DFT results

## TiSi2C3 (P3m1)
TM results
remark: doubtful
average electron effective mass: 0.84 m_e

## IrCd2 (Fm-3m, no. 225), keeping the IrIn2 lattice
AM05+SOC results
density of states within about 0.2 eV of the Fermi energy: 0.613 states/eV per atom
mean Fermi velocity ⟨vF⟩: 3.913 10⁵ m/s

## TaMoAs2 (Imm2, no. 44), biaxial ε∥ = +2%, (100) plane
HSE06 results
density of states within about 0.2 eV of the Fermi energy: 0.284 states/eV per atom
mean Fermi velocity ⟨vF⟩: 5.504 10⁵ m/s

## cubic perovskite yttrium orthoaluminate (Pm-3m, no. 221)
SevenNet-l3i5 (machine-learned potential) results
longitudinal sound speed in the polycrystalline material: 8.285 km s⁻¹
transverse sound velocity vt of the polycrystalline aggregate: 4.819 km s⁻¹
Debye temperature ΘD from the average sound velocity: 731.9 K
experiment: YAlO3 (perovskite structure, Pnma): longitudinal speed of sound 8.12 km/s (polycrystal), transverse speed of sound 4.57 km/s (polycrystal)